{"formula": "Na-Mg-Bi compound Na2MgBi2", "sg": "P4/nmm", "xc": "r2SCAN+rVV10", "density [g/cm3]": 5.58, "E_compound − E_competing phases [meV/atom]": 42, "E_coh [eV atom⁻¹]": 2.26, "electronic density of states at the Fermi level N(EF) [per eV per atom]": 0.19}
{"formula": "LiAg2SbS4", "sg": "I-42m", "xc": "r²SCAN", "density [g/cm3]": 4.15, "E_compound − E_competing phases [meV/atom]": 17, "E_coh [eV atom⁻¹]": 3.15}
{"formula": "GeSeS", "sg": "Pmm2", "xc": "r2SCAN+rVV10", "density [g/cm3]": 4.19, "E_compound − E_competing phases [meV/atom]": 50, "E_coh [eV atom⁻¹]": 3.58, "measured": "GeSeS (α): density 4 g/cm³"}
{"formula": "Ca-Pt-Ga compound Ca2Pt9Ga8", "sg": "R-3m", "xc": "r²SCAN", "density [g/cm3]": 12.39, "E_compound − E_competing phases [meV/atom]": 64, "E_coh [eV atom⁻¹]": 4.88, "electronic density of states at the Fermi level N(EF) [per eV per atom]": 0.32}
{"formula": "HfC (hafnium monocarbide)", "sg": "P63/mmc", "xc": "r2SCAN+rVV10", "density [g/cm3]": 12.74, "E_coh [eV atom⁻¹]": 8.28, "electronic density of states at the Fermi level N(EF) [per eV per atom]": 0.154, "measured": "HfC (B1, Fm-3m): cohesive energy 1510 kJ/mol; HfC (cubic, Fm-3m): density 12.7 g/cm³"}
{"formula": "B8 aluminium phosphide", "xc": "r²SCAN", "density [g/cm3]": 3.01, "E_compound − E_competing phases [meV/atom]": 309, "E_coh [eV atom⁻¹]": 3.92, "electronic density of states at the Fermi level N(EF) [per eV per atom]": 0.10, "measured": "AlP (F-43m): cohesive energy 197.6 kcal/mol (atomization energy per formula unit); AlP (cubic, F-43m): density 2.4 g/cm³ (300 K)"}
{"formula": "dysprosium nickel silicide DyNiSi", "sg": "Pnma", "xc": "r²SCAN", "density [g/cm3]": 8.22, "E_compound − E_competing phases [meV/atom]": -22, "electronic density of states at the Fermi level N(EF) [per eV per atom]": 0.57}
{"formula": "bismuth aluminum sulfide BiAl2S4", "sg": "P4/nnc", "xc": "r²SCAN", "density [g/cm3]": 3.74, "E_compound − E_competing phases [meV/atom]": -41, "E_coh [eV atom⁻¹]": 4.07}
{"formula": "Zr2NH2", "sg": "P-3m1", "xc": "r²SCAN", "density [g/cm3]": 6.43, "E_compound − E_competing phases [meV/atom]": 0, "E_coh [eV atom⁻¹]": 5.33, "electronic density of states at the Fermi level N(EF) [per eV per atom]": 0.33}
{"formula": "rock-salt HfN", "sg": "Fm-3m", "xc": "r²SCAN", "density [g/cm3]": 13.82, "E_compound − E_competing phases [meV/atom]": 37, "E_coh [eV atom⁻¹]": 7.52, "electronic density of states at the Fermi level N(EF) [per eV per atom]": 0.30, "measured": "density 13.8 g/cm³ (cubic, 298 K), cohesive energy 7.99 eV per atom (NaCl type)"}
{"formula": "cesium nickel oxide Cs3NiO3", "sg": "Pbca", "xc": "r2SCAN+U", "density [g/cm3]": 5.20, "E_compound − E_competing phases [meV/atom]": 25}
{"formula": "Ba-Pd-Cu compound Ba3Pd2Cu2", "sg": "R-3m", "xc": "r2SCAN+rVV10", "density [g/cm3]": 5.74, "E_compound − E_competing phases [meV/atom]": 35, "E_coh [eV atom⁻¹]": 3.72, "electronic density of states at the Fermi level N(EF) [per eV per atom]": 0.61}